{"formula": "Si–N bond cleavage by F⁻ in the silicon nitride cluster model SiF3-N(SiH3)2 in aqueous solution", "case": "3 additional explicit H₂O, etchant at 1 mol L⁻¹, associative reaction path", "xc": "B3LYP-D4/C-PCM", "remark": "this method missed its lab check; ωB97M-V's Si-N barriers are far below those from measured etch rates", "Gibbs energy rise at 25 °C (between the two points that set ωB97M-V's barrier) [kJ/mol]": 55.9}
{"formula": "aqueous cleavage of the B-O bond of [B(OH)3-OSiH3]⁻ (a cluster model of borosilicate glass) by acid hydrolysis with H3O⁺", "case": "3 extra explicit H2O, [etchant] = 1 M, dissociative mechanism", "xc": "B3LYP-D4/C-PCM", "remark": "this method missed its lab check", "Gibbs energy rise at 25 °C (between the two points that set ωB97M-V's barrier) [kJ/mol]": 37.9}
{"formula": "aqueous Si–N bond cleavage in Si(NHSiH3)2(OH)-NHSiH3 (Si3N4 cluster model) by H2O with the assistance of NH3", "case": "3 additional explicit H₂O, etchant at 1 mol L⁻¹, associative reaction path", "xc": "B3LYP-D4/C-PCM", "remark": "this method missed its lab check; ωB97M-V's Si-N barriers are far below those from measured etch rates", "Gibbs energy rise at 25 °C (between the two points that set ωB97M-V's barrier) [kJ/mol]": 85.1}
{"formula": "OH⁻ attack on Si(OH)2F-H in water leading to Si–H cleavage", "case": "3 additional explicit H₂O, etchant at 1 mol L⁻¹, associative reaction path", "xc": "B3LYP-D4/C-PCM", "remark": "this method missed its lab check", "Gibbs energy rise at 25 °C (between the two points that set ωB97M-V's barrier) [kJ/mol]": 49.7}
{"formula": "the aqueous cleavage of the Si-O bond of Si(OH)3-OB(OH)2 (a cluster model of borosilicate glass) by OH⁻", "case": "3 further explicit waters, etchant at 1 mol/L, associative path", "xc": "B3LYP-D4/C-PCM", "remark": "this method missed its lab check", "Gibbs energy rise at 25 °C (between the two points that set ωB97M-V's barrier) [kJ/mol]": 72.5}
{"formula": "aqueous oxidation of the Si-H bond of SiH(SiH3)2-H (a cluster model of silicon) by H2O2 with NH3", "case": "nonconcerted oxidation, 3 additional explicit H₂O, 1 M preformed etchant complex", "xc": "B3LYP-D4/C-PCM", "remark": "this method missed its lab check", "Gibbs energy rise at 25 °C (between the two points that set ωB97M-V's barrier) [kJ/mol]": 108.0}
{"formula": "the aqueous cleavage of the Si-H bond of Si(AsH2)(SiH3)(OH)-H (a cluster model of silicon with arsenic) by OH⁻", "case": "3 further explicit waters, etchant at 1 mol/L, associative path", "xc": "B3LYP-D4/C-PCM", "remark": "this method missed its lab check", "Gibbs energy rise at 25 °C (between the two points that set ωB97M-V's barrier) [kJ/mol]": 77.1}
{"formula": "Si–O bond cleavage in Si(OH)3-OSiF3 (a cluster model of SiO2) by HF in aqueous solution", "case": "3 additional explicit H₂O, etchant at 1 mol L⁻¹, associative reaction path", "xc": "B3LYP-D4/C-PCM", "remark": "this method missed its lab check", "Gibbs energy rise at 25 °C (between the two points that set ωB97M-V's barrier) [kJ/mol]": 42.8}
{"formula": "the aqueous cleavage of the Ge-O bond of Ge(OH)3-OSi(OH)3 (a cluster model of SiGe's oxide) by H2O2 (keeping its O-O bond)", "case": "3 further explicit waters, etchant at 1 mol/L, associative path", "xc": "B3LYP-D4/C-PCM", "remark": "this method missed its lab check", "Gibbs energy rise at 25 °C (between the two points that set ωB97M-V's barrier) [kJ/mol]": 43.3}
{"formula": "the aqueous oxidation of the Si-B bond of SiH2(OH)-BH3⁻ (a cluster model of boron-doped silicon) by peracetic acid", "case": "3 further explicit waters, etchant at 1 mol/L, one-step oxidation", "xc": "B3LYP-D4/C-PCM", "remark": "this method missed its lab check", "Gibbs energy rise at 25 °C (between the two points that set ωB97M-V's barrier) [kJ/mol]": 79.3}
{"formula": "the aqueous cleavage of the Ge-Sn bond of GeH2(OH)-SnH3 (a cluster model of GeSn) by HF", "case": "3 further explicit waters, etchant at 1 mol/L, associative path", "xc": "B3LYP-D4/C-PCM", "remark": "this method missed its lab check", "Gibbs energy rise at 25 °C (between the two points that set ωB97M-V's barrier) [kJ/mol]": 117.1}
{"formula": "Ti–N bond cleavage in Ti(OH)3-NHTi(OH)3 (a cluster model of an oxidized titanium nitride surface) by H2SO4 in aqueous solution", "case": "with 3 extra waters treated explicitly, 1 mol L⁻¹ preassembled etchant, metal first coordinates the incoming group", "xc": "B3LYP-D4/C-PCM", "remark": "this method missed its lab check; rough, as its top isn't a saddle; the metal has fewer neighbors than in many solids, so may react far more easily than its film; the metal may hold too few waters; ωB97M-V's barriers on metals are below measured ones; forms with a further bridge, which can be much lower, were left out", "Gibbs energy rise at 25 °C (between the two points that set ωB97M-V's barrier) [kJ/mol]": 47.4}
{"formula": "Si–H bond cleavage in the silicon cluster model SiH(SiH3)2-H by NH2O⁻ in aqueous solution", "case": "3 additional explicit H₂O, etchant at 1 mol L⁻¹, associative reaction path", "xc": "B3LYP-D4/C-PCM", "remark": "this method missed its lab check", "Gibbs energy rise at 25 °C (between the two points that set ωB97M-V's barrier) [kJ/mol]": 80.4}
{"formula": "the aqueous oxidation of the Si-Ge bond of SiH2(OH)-Ge(SiH3)3 (a cluster model of SiGe) by H2O2", "case": "3 further explicit waters, etchant at 1 mol/L, multistep oxidation", "xc": "B3LYP-D4/C-PCM", "remark": "this method missed its lab check; ωB97M-V's barriers for Ge and SiGe are far above those from measured etch rates", "Gibbs energy rise at 25 °C (between the two points that set ωB97M-V's barrier) [kJ/mol]": 77.7}
{"formula": "breaking of the Si-N bond in a cluster model of SiBN, Si(OH)3-NHBH2, by HF with H3O⁺ participation in the aqueous phase", "case": "3 more waters included explicitly, 1 mol dm⁻³ etchant with its components already associated, proceeds associatively", "xc": "B3LYP-D4/C-PCM", "remark": "this method missed its lab check; ωB97M-V's Si-N barriers are far below those from measured etch rates", "Gibbs energy rise at 25 °C (between the two points that set ωB97M-V's barrier) [kJ/mol]": 66.8}
{"formula": "aqueous cleavage of the Si-C bond of SiF-CH2 at a corner of the cage Si4(CH2)6, whose other corners bear H (a cluster model of SiC) by acid hydrolysis with H3O⁺", "case": "with 3 extra water molecules treated explicitly, 1 mol L⁻¹ etchant, direct pathway involving no adduct", "xc": "B3LYP-D4/C-PCM", "remark": "this method missed its lab check; probably too high, as the hydronium must stay beside the bond", "Gibbs energy rise at 25 °C (between the two points that set ωB97M-V's barrier) [kJ/mol]": 193.9}
{"formula": "aqueous cleavage of the Ge-O bond of Ge(OH)3-OSiH3 (a cluster model of SiGe's oxide) by two HF", "case": "3 more waters included explicitly, 1 mol dm⁻³ etchant with its components already associated, proceeds associatively", "xc": "B3LYP-D4/C-PCM", "remark": "this method missed its lab check", "Gibbs energy rise at 25 °C (between the two points that set ωB97M-V's barrier) [kJ/mol]": 35.7}
{"formula": "aqueous cleavage of the Si-Si bond of Si(OSiH3)(SiH3)2-SiH3 (a cluster model of silicon under its native oxide) by F⁻", "case": "3 additional explicit H₂O, etchant at 1 mol L⁻¹, associative reaction path", "xc": "B3LYP-D4/C-PCM", "remark": "this method missed its lab check", "Gibbs energy rise at 25 °C (between the two points that set ωB97M-V's barrier) [kJ/mol]": 109.6}
{"formula": "Ge–H bond oxidation in GeH(GeH3)(OH)-H (germanium cluster model) by aqueous peracetic acid (PAA)", "case": "one-step oxidation, [etchant] = 1 M, 3 extra explicit H2O", "xc": "B3LYP-D4/C-PCM", "remark": "this method missed its lab check; B3LYP-D4 and ωB97M-V disagree, so the saddle may be misplaced; ωB97M-V's barriers for Ge and SiGe are far above those from measured etch rates", "Gibbs energy rise at 25 °C (between the two points that set ωB97M-V's barrier) [kJ/mol]": 80.2}
{"formula": "Ga-O hydrolysis step in acidic wet etching of Ga2O3 (modeled by the Ga(OH)2(H2O)-OGa(OH)2(H2O) cluster) with aqueous H3O⁺", "case": "explicit solvation by 3 extra waters, 1 molar etchant, hydrolytic mechanism", "xc": "B3LYP-D4/C-PCM", "remark": "this method missed its lab check; the metal has fewer neighbors than in many solids, so may react far more easily than its film; the metal may hold too few waters; ωB97M-V's barriers on metals are below measured ones; forms with a further bridge, which can be much lower, were left out", "Gibbs energy rise at 25 °C (between the two points that set ωB97M-V's barrier) [kJ/mol]": 34.7}
{"formula": "OH⁻ attack on a Ga(OH)2(H2O)-NH2 cluster representing GaN with Ga–N bond rupture in aqueous medium", "case": "explicit solvation by 3 extra waters, 1 molar etchant, hydrolytic mechanism", "xc": "B3LYP-D4/C-PCM", "remark": "this method missed its lab check; the metal has fewer neighbors than in many solids, so may react far more easily than its film; the metal may hold too few waters; ωB97M-V's barriers on metals are below measured ones", "Gibbs energy rise at 25 °C (between the two points that set ωB97M-V's barrier) [kJ/mol]": 3.3}
{"formula": "aqueous cleavage of the In-O bond of [In(OH)3-OSi(OH)3]⁻ (a cluster model of a silicate of In) by F⁻", "case": "3 extra explicit H2O, [etchant] = 1 M, incoming ligand coordinates to the metal first", "xc": "B3LYP-D4/C-PCM", "remark": "this method missed its lab check; continuum solvation is poor at so high a charge; the metal has fewer neighbors than in many solids, so may react far more easily than its film; the metal may hold too few waters; ωB97M-V's barriers on metals are below measured ones; forms with a further bridge, which can be much lower, were left out", "Gibbs energy rise at 25 °C (between the two points that set ωB97M-V's barrier) [kJ/mol]": 33.7}
{"formula": "rupture of the Ge–H bond in GeH(GeH3)2-H (a cluster representing germanium) on reaction with HF2⁻ in aqueous medium", "case": "with 6 extra water molecules treated explicitly, 1 mol L⁻¹ etchant, direct pathway involving no adduct", "xc": "B3LYP-D4/C-PCM", "remark": "this method missed its lab check; ωB97M-V's barriers for Ge and SiGe are far above those from measured etch rates", "Gibbs energy rise at 25 °C (between the two points that set ωB97M-V's barrier) [kJ/mol]": 130.9}
{"formula": "aqueous reaction of water with the SiGe model cluster GeH3-SiH3 that breaks the Ge–Si bond", "case": "extra explicit H2O: 3, medium: pure water, mechanism: direct with no adduct", "xc": "B3LYP-D4/C-PCM", "remark": "this method missed its lab check; ωB97M-V's barriers for Ge and SiGe are far above those from measured etch rates", "Gibbs energy rise at 25 °C (between the two points that set ωB97M-V's barrier) [kJ/mol]": 204.1}
{"formula": "Si–N bond cleavage in Si(CH3)2(NH2)-NHSiH3 (a cluster model of SiCN) by HF in aqueous solution", "case": "3 additional explicit H₂O, etchant at 1 mol L⁻¹, associative reaction path", "xc": "B3LYP-D4/C-PCM", "remark": "this method missed its lab check; probably overstates the barrier, as another protonated group would leave first; ωB97M-V's Si-N barriers are far below those from measured etch rates", "Gibbs energy rise at 25 °C (between the two points that set ωB97M-V's barrier) [kJ/mol]": 52.5}
{"formula": "aqueous cleavage of the Si-Si bond of SiH(OH)-SiH2 in the ring SiH(OH)(SiH2)4 (a cluster model of amorphous silicon) by HF2⁻", "case": "3 additional explicit H₂O, etchant at 1 mol L⁻¹, associative reaction path", "xc": "B3LYP-D4/C-PCM", "remark": "this method missed its lab check", "Gibbs energy rise at 25 °C (between the two points that set ωB97M-V's barrier) [kJ/mol]": 72.6}
{"formula": "Sn–O bond cleavage in Sn(OH)3-OSn(OH)3 (a cluster model of SnO2) by HF in aqueous solution", "case": "1 further explicit water, etchant at 1 mol/L, a path on which the metal first binds the new group", "xc": "B3LYP-D4/C-PCM", "remark": "this method missed its lab check; the metal has fewer neighbors than in many solids, so may react far more easily than its film; the metal may hold too few waters; ωB97M-V's barriers on metals are below measured ones; forms with a further bridge, which can be much lower, were left out", "Gibbs energy rise at 25 °C (between the two points that set ωB97M-V's barrier) [kJ/mol]": 48.3}
{"formula": "OH⁻ attack on a GeH2(OH)-TeGeH3 cluster representing GeTe with Ge–Te bond rupture in aqueous medium", "case": "with 3 extra water molecules treated explicitly, 1 mol L⁻¹ etchant, direct pathway involving no adduct", "xc": "B3LYP-D4/C-PCM", "remark": "this method missed its lab check", "Gibbs energy rise at 25 °C (between the two points that set ωB97M-V's barrier) [kJ/mol]": 50.5}
{"formula": "aqueous cleavage of the Si-O bond of SiF-O at a corner of the cage Si4O6, whose other corners bear H (a cluster model of SiO2) by F⁻", "case": "3 additional explicit H₂O, etchant at 1 mol L⁻¹, associative reaction path", "xc": "B3LYP-D4/C-PCM", "remark": "this method missed its lab check; rough, as its top isn't a saddle", "Gibbs energy rise at 25 °C (between the two points that set ωB97M-V's barrier) [kJ/mol]": 31.8}
{"formula": "cleavage of the Si–N bond in the silicon nitride model cluster Si(OH)3-NH2 by aqueous HF2⁻ in the presence of NH4⁺", "case": "3 more waters included explicitly, 1 mol dm⁻³ etchant with its components already associated, proceeds associatively", "xc": "B3LYP-D4/C-PCM", "remark": "this method missed its lab check; ωB97M-V's Si-N barriers are far below those from measured etch rates", "Gibbs energy rise at 25 °C (between the two points that set ωB97M-V's barrier) [kJ/mol]": 16.0}
{"formula": "aqueous H2O2 oxidation, with HCl participating, of the Ge–Si bond in a cluster mimicking SiGe (GeH2(SiH3)-SiH3)", "case": "3 additional explicit water molecules, 1 M preassociated etchant, single-step oxidation", "xc": "B3LYP-D4/C-PCM", "remark": "this method missed its lab check; ωB97M-V's barriers for Ge and SiGe are far above those from measured etch rates", "Gibbs energy rise at 25 °C (between the two points that set ωB97M-V's barrier) [kJ/mol]": 120.7}
{"formula": "the aqueous oxidation of the Si-Si bond of Si(SiH3)F2-SiH3 (a cluster model of silicon) by H2O2 with H3O⁺", "case": "3 further explicit waters, etchant at 1 mol/L, its parts already together, multistep oxidation", "xc": "B3LYP-D4/C-PCM", "remark": "this method missed its lab check", "Gibbs energy rise at 25 °C (between the two points that set ωB97M-V's barrier) [kJ/mol]": 75.5}